Q: What does DFT (PBE) give for AlB7N8 in No. 8 (+2% equibiaxial strain in (001))?
A: The calculated lowest direct bandgap is 4.029 eV.